First-principles data

HSE06 on r2SCAN geometries gives an O atom (bonded to 1 In and 2 Ga; 2.86 Å from the defect) at an O vacancy holding one H (charge +1; as H on metal; the missing O was bonded to 2 In, 1 Ga and 1 Zn; nearest metals Ga at 1.8 Å, In at 2.1 Å, Zn at 2.5 Å, In at 2.5 Å and In at 3.6 Å) in amorphous In-Ga-Zn oxide (In:Ga:Zn = 2:3:1) (remark: such values missed their lab check; a learned potential made the glass) a quadrupole coupling C_Q of ¹⁷O of 4.64 MHz.
ωB97M-V//ωB97X-D3(BJ) predicts that ion-pair production in the gas phase (e + RuClBr → RuCl⁺ + Br⁻ + e) (remark: not checked against measurements) has a thermochemical threshold energy at 0 K of 8.25 eV.
harmonic transition-state theory on RPBE//rev-vdW-DF2 predicts that the elementary step HN(CH3)2* → N(CH3)2* + H* on Si-terminated MoSi2(10-11) (hexagonal phase) has a log10 of the forward rate constant in s⁻¹ (200 °C) of 6.1, a log10 of the forward rate constant in s⁻¹ (300 °C) of 7.4, a log10 of the forward rate constant in s⁻¹ (400 °C) of 8.3, a log10 of the backward rate constant in s⁻¹ (300 °C, per site at unit coverages) of 5.4 and a log10 of the reaction probability per collision from the gas (300 °C) of -6.9.
HSE06 hybrid DFT predicts that monoclinic Hf0.5Zr0.5O2, space group P21/c, doped with calcium (9.38% of cation sites) and containing 4.69% compensating oxygen vacancies (stress-free, Zr15Hf14Ca3O61 SQS supercell, one configuration) has a mean static permittivity (at fixed strain) of 17.6, a lowest principal static permittivity (at fixed strain) of 15.6, a middle principal static permittivity (at fixed strain) of 18.0 and a highest principal static permittivity (at fixed strain) of 19.2.
r2SCAN meta-GGA gives the Ga(N) defect in hexagonal GaN (total magnetization (μB): 0 for q = +4, 1 for q = +3) (remark: one charge is never the lowest (negative U); such values missed their lab check) a relaxation energy (charge +4, from the geometry of charge +3) of 0.62 eV, a Huang Rhys factor (charge +4, from the geometry of charge +3) of 21, an effective phonon energy (charge +4, along the +4/+3 configuration coordinate) of 24 meV, a relaxation energy (charge +3, from the geometry of charge +4) of 0.67 eV, a Huang Rhys factor (charge +3, from the geometry of charge +4) of 21 and an effective phonon energy (charge +3, along the +4/+3 configuration coordinate) of 27 meV.
RPBE predicts that Ru substituting for Al at the Σ3 (111)[1-10] symmetric tilt grain boundary in CsCl-type NiAl (one solute atom per 0.57 nm²) (remark: not checked against measurements) has a segregation energy from a substitutional site in bulk NiAl (negative if bound) (most stable site) of -0.47 eV.
rev-vdW-DF2 predicts that C2H4(ads) → 2 CH2(ads) on NiSi2(111) with Si termination (remark: the barrier may be too low, as DFT didn't follow the whole path) has a C-C distance in the transition state (breaking bond) of 2.28 Å, a magnitude of the transition state's imaginary frequency (rigid slab) of 153 cm-1, a net Bader charge on the adsorbate in the transition state of -1.48 e and a zero-point correction to the forward barrier of -0.08 eV.
PBEsol + harmonic transition-state theory on rescaled r2SCAN geometries and vibrations gives B migration by the interstitial mechanism in RhSi (space group Pnma) (in the slowest direction, along [010]) (remark: not checked against measurements) a log10 of the diffusivity in m²/s (100 °C) of -28.0, a log10 of the diffusivity in m²/s (400 °C) of -18.3, a log10 of the diffusivity in m²/s (800 °C) of -13.9, an activation energy of diffusion (Arrhenius slope at 400 °C) of 1.61 eV and a log10 of the diffusion prefactor D0 in m²/s (400 °C) of -6.3.
HSE06 (relaxed in HSE06) predicts that missing oxygen atom in an amorphous InGaZnO4 network quenched at 270 K/ps (168-atom model no. 3) (remark: a learned potential made the glass; not checked against measurements; the RPA puts such levels lower in energy) has a transition level below conduction band (+2/0, between each charge's most stable site) of 0.18 eV.
r2SCAN+rVV10 predicts that the etch step *OH + *OH → *O + H2O(g) (H2O forming from OH and a neighbouring OH; once the site has reacted with 2 HCl) on bare anatase TiO2(101) (1.16 nm² cell) (remark: not checked against measurements; the initial surface may have a lower form) has an activation barrier of 0.80 eV.
HSE06 ΔSCF on r2SCAN geometries predicts that the C(Si) defect in β-Si3N4 (charge 0, atom: N with 1 C at 1.52 Å and 2 Si at 1.76 to 1.77 Å, 1.5 Å from the defect) (remark: such values missed their lab check) has a core-level N 1s binding-energy shift (relative to the same site in the perfect crystal) of 0.57 eV and a core-level N 1s binding-energy shift (relative to the mean over N's sites in the perfect crystal) of 0.26 eV.
HSE06 hybrid DFT predicts that the Mo(Al) defect in B3 AlAs (charge state +1, 2 unpaired electrons) has an on-site force constant of Mo (in any direction) of 14.2 eV/Å².
HSE06 ΔSCF on r2SCAN geometries predicts that the Sn(As) defect in zinc-blende GaAs (charge -1, atom: As with 4 Ga at 2.43 to 2.46 Å, 4.1 Å from the defect) (remark: such values missed their lab check; one k-point can split like atoms by about 0.3 eV) has a core-level As 3d binding-energy shift (relative to the perfect crystal) of -0.28 eV.
DFT (PBEsol) gives ScRu2 (space group P63/mmc) a lattice constant a of 5.0762 Å and a lattice constant c of 8.5155 Å. In the lab, ScRu2 (P63/mmc) shows a = 5.195, c = 8.525 Å (MgZn2 type (C14)).
PW6B95-D3(BJ)//ωB97X-D3(BJ) gives the reactant complex of the gas-phase abstraction TiCpCl3 + CH3 → TiCpCl2 + CH3Cl (doublet) (remark: not checked against measurements) an enthalpy at 298 K relative to the separated reactants of -6.9 kJ/mol.
r2SCAN+rVV10 predicts that wurtzite Al0.67Sc0.33N with Ca on 4.17% of the cation sites and Ti on 4.17% of the cation sites (stress-free, one quasi-random Al28Sc16Ti2Ca2N48 cell) has a mean Bader charge of Al of 2.49 e, a mean Bader charge of Sc of 1.88 e, a mean Bader charge of Ti of 2.03 e, a mean Bader charge of Ca of 1.42 e and a mean Bader charge of N of -2.22 e.
DFT (PBEsol) predicts that polar orthorhombic (Pca21) Hf0.5Zr0.5O2 with Si on 6.25% of the cation sites (clamped to the polar phase's (001) plane at 0% biaxial strain, in its own lowest orientation, one quasi-random Hf15Zr15Si2O64 cell) (remark: not checked against measurements) has a shortest edge of the pseudocubic cell of 5.018 Å, a middle edge of the pseudocubic cell of 5.024 Å and a longest edge of the pseudocubic cell of 5.283 Å.
r2SCAN+rVV10 gives layered hexagonal phase of GaN with an ytterbium cation fraction of 33.3%, constrained to stay flat (stress-free, Ga32Yb16N48 SQS supercell, one configuration) (remark: not checked against measurements) a lattice constant a of 3.515 Å and a lattice constant c of 4.711 Å.
r2SCAN+rVV10 gives 4-atom Co cluster on the Ir(111) surface (putative global minimum, unreacted with the surface) (remark: this method missed its lab check) a binding energy per atom against isolated adatoms (positive if bound) of 0.25 eV, an energy to detach one atom as an isolated adatom of 0.33 eV, a binding energy per atom against free atoms (positive if bound) of 4.33 eV and an energy to split into adsorbed clusters of 2 and 2 atoms of 0.84 eV.
optB88-vdW//r2SCAN+rVV10 predicts that the reaction MoCl5 → MoCl4* + Cl* at a full inhibitor layer of C6H6 (bound by C6H6 → C6H5* + ½ H2; 2.6 per nm²), less one molecule per cell, on bare (110) face of molybdenum (1.54 nm² periodic slab model) (remark: not checked against measurements) has a reaction energy (from the separated reactants to the adsorbed products) of -5.71 eV.
ωB97M-V/SMD//B3LYP-D4 with no outer waters predicts that [WF7(OH)]²⁻ in aqueous solution (triangular dodecahedral, 2S+1 = 1) has a lowest Wiberg bond order from W to F of 0.54, a highest Wiberg bond order from W to F of 0.63 and a Wiberg bond order from W to hydroxide of 0.87.
RPBE-D3//r2SCAN+rVV10 gives COS adsorbed on Si0.5Ge0.5(100)-(2×1), with one H on each dimer atom (coverage 0.82 per nm², intact) (remark: not checked against measurements; one random arrangement of the alloy) an adsorption energy (negative if bound) of -0.21 eV.
ωB97M-V/SMD//B3LYP-D4 gives the aqueous cleavage of the Si-O bond of Si(OH)-O at a corner of the cube Si8O12, whose other corners bear H (a cluster model of SiO2) by HF with H3O⁺ (3 further explicit waters, etchant at 1 mol/L, its parts already together, associative path) (remark: this method missed its lab check) an electronic energy of the product complex relative to the separated reactants of -57.7 kJ/mol.
rev-vdW-DF2 predicts that the reaction cyclo[C(CH2CH3)(O)CHCHCHCHCH]* → PhEt* + O* on Ru(0001) (PhEt: ethylbenzene) (remark: this method missed its lab check) has an activation barrier from the adsorbed reactant of 0.35 eV.